According to HSE06 ΔSCF on r2SCAN geometries, an O atom (neighbours Ga at 1.85 Å (which has 4 O), Ga at 1.93 Å (5 O), Ga at 1.93 Å (5 O); 3.09 Å from the defect) at an O vacancy (charge 0; the missing O was bonded to 3 Ga; nearest metals Ga at 1.6 Å, Ga at 1.7 Å, Ga at 2.3 Å, Ga at 2.9 Å and Ga at 3.1 Å) in amorphous In-Ga mixed oxide with a molar In-to-Ga ratio of 1:2 (remark: not checked against measurements; a learned potential made the glass) has a core-level O 1s binding-energy shift (relative to its element's mean in the defect-free film) of 0.18 eV.

At the r2SCAN ΔSCF level, an O atom (of a hydroxyl; neighbours Ga at 1.91 Å (which has 5 O), Ga at 1.99 Å (5 O); H at 0.989 Å; 0.99 Å from the defect) at interstitial H (charge -1; as a hydroxyl; nearest metals In at 2.4 Å, Ga at 2.4 Å, Ga at 2.5 Å, Ga at 2.8 Å and Ga at 3.1 Å) in amorphous In-Ga mixed oxide with a molar In-to-Ga ratio of 1:1 (remark: a learned potential made the glass; it may ionize in a larger cell; metals trap two of the electrons, and in HSE06 such forms are almost never as stable as charge +1; without the cell's charged background, about 0.2 eV higher per unit of positive charge) shows a core-level O 1s binding-energy shift (relative to its element's mean in the defect-free film) of 1.16 eV.

At the HSE06 ΔSCF on r2SCAN geometries level, an O atom (neighbours Ga at 1.80 Å (which has 3 O), Ga at 1.83 Å (4 O), Ga at 2.17 Å (5 O); 2.6 Å from the defect) at an O vacancy holding two H (charge 0; as two H on metals; the missing O was bonded to 3 Ga; nearest metals Ga at 1.8 Å, Ga at 1.9 Å, Ga at 2.0 Å, Ga at 2.8 Å and Ga at 3.2 Å) in amorphous Ga<sub>2</sub>O<sub>3</sub> (a-Ga<sub>2</sub>O<sub>3</sub>) (remark: not checked against measurements; a learned potential made the glass) shows a core-level O 1s binding-energy shift (relative to its element's mean in the defect-free film) of -0.24 eV.

According to r2SCAN ΔSCF on r2SCAN+rVV10 geometries, an O atom (in a molecule with no bond to the surface; bonded to C; accepting an H bond from O) of intact adsorbed tBuCOOH on trimethylsilylated α-cristobalite SiO<sub>2</sub>(101) (2.4 OSiMe3/nm², 2.4 OH/nm²) (coverage = 0.61/nm2) (remark: not checked against measurements; one of several forms of this termination; at best metastable, as a reacted form is lower) has a core-level O 1s binding-energy shift (relative to O bonded to C in gaseous tBuCOOH) of -0.92 eV, an initial-state part of the O 1s shift (relative to O bonded to C in gaseous tBuCOOH) of 0.12 eV and a final-state (screening) part of the O 1s shift (relative to O bonded to C in gaseous tBuCOOH) of -1.04 eV.

According to HSE06 ΔSCF on r2SCAN geometries, the O atom (of those within 4 Å) whose 1s level changes most at an O vacancy (charge +2) in amorphous oxide with a metal composition of In:Ga:Zn = 3:2:1 (remark: not checked against measurements; a learned potential made the glass; without the cell's charged background, about 0.2 eV higher per unit of positive charge; some sites aren't minima in HSE06; some sites include a lasting rearrangement of the glass) has a core-level O 1s binding-energy shift (relative to its element's mean in the defect-free film, mean over the 4 sites where it's bonded to 3 In and 1 Ga) of 0.41 eV, a core-level O 1s binding-energy shift (relative to its element's mean in the defect-free film, mean over the 3 sites where it's bonded to 4 In) of 0.12 eV, a core-level O 1s binding-energy shift (relative to its element's mean in the defect-free film, mean over the 3 sites where it's bonded to 1 In and 2 Ga) of 0.79 eV, a core-level O 1s binding-energy shift (relative to its element's mean in the defect-free film, mean over the 5 sites where it's bonded to 1 In, 1 Ga and 1 Zn) of 0.31 eV and a core-level O 1s binding-energy shift (relative to its element's mean in the defect-free film, mean over the 3 sites where it's bonded to 1 In, 1 Ga and 2 Zn) of 0.61 eV.

At the HSE06 ΔSCF on r2SCAN geometries level, a hydroxyl's O at interstitial H (charge +1) in amorphous In<sub>2</sub>O<sub>3</sub> (a-In<sub>2</sub>O<sub>3</sub>) (remark: a learned potential made the glass; without the cell's charged background, about 0.2 eV higher per unit of positive charge; some sites aren't minima in HSE06; some sites include a lasting rearrangement of the glass) shows a core-level O 1s binding-energy shift (relative to its element's mean in the defect-free film, mean over 29 sites) of 1.63 eV, a core-level O 1s binding-energy shift (relative to its element's mean in the defect-free film, lowest of 29 sites) of 0.88 eV, a core-level O 1s binding-energy shift (relative to its element's mean in the defect-free film, highest of 29 sites) of 2.40 eV, a core-level O 1s binding-energy shift (relative to its element's mean in the defect-free film, mean over the 6 sites where it's bonded to 2 In) of 1.35 eV and a core-level O 1s binding-energy shift (relative to its element's mean in the defect-free film, mean over the 22 sites where it's bonded to 3 In) of 1.71 eV.

At the r2SCAN ΔSCF level, an O atom (of a hydroxyl; neighbours Zn at 1.93 Å (which has 4 O), Zn at 1.96 Å (4 O); H at 0.985 Å; 0.99 Å from the defect) at interstitial H (charge -1; as a hydroxyl; nearest metals Zn at 2.4 Å, In at 2.5 Å, Zn at 2.6 Å, Zn at 3.0 Å and In at 3.0 Å) in amorphous oxide with a metal composition of In:Ga:Zn = 2:1:2 (remark: a learned potential made the glass; it may ionize in a larger cell; metals trap two of the electrons, and in HSE06 such forms are almost never as stable as charge +1; includes a lasting rearrangement of the glass; without the cell's charged background, about 0.2 eV higher per unit of positive charge) shows a core-level O 1s binding-energy shift (relative to its element's mean in the defect-free film) of 0.85 eV.

At the r2SCAN ΔSCF on r2SCAN+rVV10 geometries level, a surface O atom (bonded to 4 La; 3.1 Å below the adsorbate-free surface's top heavy atom) beside intact adsorbed HCOOH on hydroxylated hexagonal La2O3(0001), with 10.0 OH per nm² (coverage 0.83 per nm²) (remark: its lab check passed, but had no case like this; one of several forms of this termination; the surface is metastable, as it has a lower form; the substrate's O line converged slowly; at best metastable, as a reacted form is lower; a bond of the surface opens; a little less sure, as it converged slowly) shows a core-level O 1s binding-energy shift (relative to the substrate's own line) of -0.27 eV and a final-state (screening) part of the O 1s shift (relative to the substrate's own line) of -0.13 eV.

At the HSE06 ΔSCF level, an added O atom (bonded to 3 Al at 1.76 to 1.86 Å; 3.4 Å into the amorphous Al2O3 from the interface) at interstitial O (charge -2; 3.4 Å into the amorphous Al2O3 from the interface) in a stack of o-Hf<sub>0.5</sub>Zr<sub>0.5</sub>O<sub>2</sub>(100) on a-Al<sub>2</sub>O<sub>3</sub> (remark: atoms' shifts narrowly missed their lab check; one small model of the interface; the alloy is an ordered stand-in; includes a wider rearrangement of the stack; a lower structure may be missing; includes this model's interface dipole) shows a core-level O 1s binding-energy shift (relative to the mean line inside the orthorhombic Hf0.5Zr0.5O2 without the defect) of -0.41 eV.

At the HSE06 ΔSCF level, an O atom (bonded to 2 Al at 1.70 to 1.71 Å with an angle of 137°; 6.1 Å from the defect's centre; 3.6 Å into the amorphous Al2O3 from the other interface) at an O vacancy (charge 0; 6.7 Å into the amorphous Al2O3 from the interface) in a stack of Al2O3 on Si(001) (remark: atoms' shifts narrowly missed their lab check; one small model of the interface; includes a wider rearrangement of the stack) shows a core-level O 1s binding-energy shift (relative to the mean line inside the amorphous Al2O3 without the defect) of -1.74 eV.

According to PBEsol ΔSCF on r2SCAN+rVV10 geometries, an O atom (bonded to Mo; accepting an H bond from S; one of 2 alike) of intact adsorbed MoO2Cl2 on zinc-blende ZnS(110) with one H<sub>2</sub>S per top-layer Zn, one third dissociated to SH + H (coverage = 0.82/nm2) (remark: not checked against measurements; the surface is metastable, as it has a lower form; less sure, as electrons probably drifted into a level that the hole pulls down) has a core-level O 1s binding-energy shift (relative to O bonded to Mo in gaseous MoO2Cl2) of -2.56 eV.

At the HSE06 ΔSCF on r2SCAN+rVV10 geometries level, an O atom (bonded to H and C, and to Si of the surface) of intact adsorbed EtOH on clean 4H-SiC (11-20) (coverage = 0.93/nm2) (remark: not checked against measurements; at best metastable, as a reacted form is lower) shows a core-level O 1s binding-energy shift (relative to O bonded to H and C in gaseous EtOH) of 0.37 eV.